Calculated properties

| Compound | Space group | Case | Theory | Remark | Result | experiment |
|---|---|---|---|---|---|---|
| BeSiSb2 | I-42d, tetragonal | at 600 kelvin | r2SCAN+rVV10 | - | frequency at which the normalised accumulated lattice thermal conductivity for 100 nm crystallites reaches 50% 85 1/cm; frequency at which the normalised accumulated lattice thermal conductivity for 100 nm crystallites reaches 90% 119 1/cm | - |
| AlSc2YS6 | R3, rhombohedral | - | r2SCAN | - | √⟨u_c²⟩ of Y at 298 K 0.090 Å; u_rms of Y perpendicular to c at 298 K 0.089 Å; √⟨u_c²⟩ of Sc at 298 K 0.090 Å; u_rms of Sc perpendicular to c at 298 K 0.087 Å; √⟨u_c²⟩ of Al at 298 K 0.095 Å; u_rms of Al perpendicular to c at 298 K 0.093 Å | - |
| Li4GeO4 | Cmcm | - | r2SCAN | - | square root of the a-axis mean-square displacement of O at 298 K 0.083 Å; r.m.s. amplitude of vibration of oxygen parallel to the b axis at 298 K 0.084 Å; √⟨u_c²⟩ of O at 298 K 0.079 Å | - |
| Ba2PdPtIn4 | Amm2 | - | PBEsol+SOC | - | phonon energy at which the cumulative resistivity at 77 K reaches 50% of its total 8.3 meV | - |
| CrY2SbO7 | Imma, orthorhombic | at 600 kelvin | r2SCAN+U | - | 50% quantile of the κL-weighted phonon frequency distribution 77 1/cm; 90% quantile of the κL-weighted phonon frequency distribution 345 1/cm | - |
| RhTiAs | F-43m, cubic | p-type conduction | HSE06+SOC | - | peak thermoelectric power factor per relaxation time at 300 K for a thermopower magnitude of 100 μV/K or more 16 ×10¹⁰ W/(m K² s) | - |
| SrMn(PO4)2 | C2/m | - | r2SCAN+U and HSE06 | - | ωLO,max 1194 1/cm | - |
| Nd3CuSiS7 | P63 | - | r2SCAN | - | vibrational free energy F_vib at T = 50 K 40 meV atom⁻¹; vibrational free energy F_vib at T = 100 K 37 meV atom⁻¹; vibrational free energy F_vib at T = 200 K 21 meV atom⁻¹; vibrational free energy F_vib at T = 298 K -5 meV atom⁻¹; vibrational free energy F_vib at T = 600 K -125 meV atom⁻¹; vibrational free energy F_vib at T = 1000 K -342 meV atom⁻¹ | - |
| CaB2C2 | I4/mcm, tetragonal | - | r2SCAN | without LO-TO splitting | ω_max(Γ) 1296 1/cm | - |
| GaMnSe3 | Cmc2_1, orthorhombic | at 600 kelvin | r2SCAN+rVV10 | metallic, and in good metals electrons carry most of the heat; the lattice part leaves out scattering by electrons, so may be too high | a-axis phonon thermal conductivity κph 2.9 W/(m·K); lattice thermal conductivity κl in the b direction 0.36 W/(m·K); lattice thermal conductivity along the c axis 2.2 W/(m·K) | - |
| β-tin | I4_1/amd, tetragonal | - | PBEsol+SOC | - | electron–phonon coupling constant λ 0.77; relative contribution of the three lowest phonon branches to λ 64 %; critical temperature for superconductivity 2.8 K; superconducting Tc from anisotropic theory 2.9 K; superconducting transition temperature from the McMillan formula 3.1 K; Tc (Allen-Dynes) 3.2 K | electron–phonon coupling constant = 0.72 (tunnelling), superconducting temperature = 3.72 K (zero field) |
| TiNiCa3O6 | R-3c, rhombohedral | at 300 kelvin | r2SCAN+U | - | 50% quantile of the κL-weighted phonon frequency distribution 70 1/cm; 90% quantile of the κL-weighted phonon frequency distribution 233 1/cm | - |